First-principles data

BN [P-6m2, #187], two-dimensional (2D) nanosheet, 4 layers; DFT-LDA (remark: doubtful); ionisation energy 6.14 eV
NbSiAs [P4/nmm], neutral As vacancy, 24-atom cell; LAK; density of electronic states g(E) within roughly 0.4 eV on either side of the Fermi level 0.274 states/eV per atom
GaAl2As3, (100)-oriented film, about 8 Å thick ({110} on the underlying cubic axes); r2SCAN meta-GGA; electron affinity χ 4.08 eV
SnGe3Si2N8 [Pm, #6], neutral v_N (site 4 of 8), 28-atom cell; BLYP+D3; theoretical highest occupied to lowest unoccupied eigenvalue gap 0.000 eV
SrF2, (110)-oriented film, about 8 Å thick; r²SCAN+SOC; ionisation energy 6.97 eV
chalcopyrite GaP0.5As0.5, (1 1 0) facet, 5.9 Å film; HSE06@PBE; electron affinity χ 4.69 eV
perovskite CsCdF3, neutral Cu_i, 40-atom cell, from the pure elements; r2SCAN meta-GGA; E_form 4.37 eV
Mg2LaNi [Cmcm, #63], (0 0 1) facet, 8.2 Å film; DFT-LDA (remark: doubtful: it includes the strain energy of another functional's geometry); specific surface energy 1.08 J m-2
Hf3Ti2MoN6 [P-62m, #189]; DFT (PBE) (remark: doubtful: it includes the strain energy of another functional's geometry); ΔEf -1.51 eV per atom
MoN [Amm2, #38], W_Mo, under -3% of biaxial strain in the (10-10) plane, 1 in 16; DFT (PBEsol); lattice constant a 2.741 Å; lattice constant b 2.759 Å; lattice parameter c 5.037 Å; ⟨d⟩ from the doped site to its 6 NNs 2.116 Å; change in cell volume per atom 0.070 %
HfSeTe [P3m1], sheet, 4 layers; PW91; theoretical band gap 0.00 eV
TiIrO4 [P21/c], (010) surface, 7.3 Å film; MACE-MPA-0 (machine-learned potential); specific surface energy 1.17 J m-2